Task: estimate the r2SCAN+rVV10 result for the reaction O-AlMe2* + OH → O-AlMe(OH)* + Me (ligand's substitution by a radical; following O-H* + AlMe3 → O-AlMe2* + CH4; the grafted Al is bonded to one O and one OH of the surface) on α-cristobalite SiO₂(101) at a hydroxyl coverage of 4.9 nm⁻² (one OH per silanol Si) (1.63 nm² surface cell).
Answer: position of the slab's highest filled level on the vacuum scale prior to the reaction step -6.67 eV, E_LUMO of the slab vs. vacuum (before the step) -1.56 eV and change in outward electric dipole moment per cell on forming the activated complex from the unreacted surface 0.59 e Å

Q: What does HSE06//r2SCAN+rVV10 give for initially clean Si(100)-p(2×2) with buckled dimers after adsorption of 8.5 H atoms per nm² (surface unit cell of 1.18 nm²) (remark: a rebuilt layer, which a real surface needn't reach; r2SCAN+rVV10 missed its lab check on level shifts)?
A: The E_v of the slab relative to E_vac is -5.48 eV and the E_CBM − E_vac of the slab is -3.57 eV.

Q: What does HSE06//r2SCAN+rVV10 give for initially bare Ge(100), with buckled dimers (p(2×2)), after adsorbing 7.8 F per nm² (1.28 nm² cell) (remark: a rebuilt layer, which a real surface needn't reach; r2SCAN+rVV10 missed its lab check on level shifts)?
A: The E_v of the slab relative to E_vac is -7.22 eV and the E_CBM − E_vac of the slab is -5.55 eV.

Q: What does r2SCAN+rVV10 give for a full inhibitor layer of ethanol (bound by EtOH + OH* → C2H5O* + H2O) on amorphous HfO2 with 6.7 OH per nm² (1.19 nm² cell, 5.9 molecules per nm²) (remark: one patch of a glass that a learned potential made)?
A: The slab highest occupied molecular orbital (HOMO) energy, E − E_vac is -5.33 eV and the conduction-band edge of the slab with respect to the vacuum level is -0.98 eV.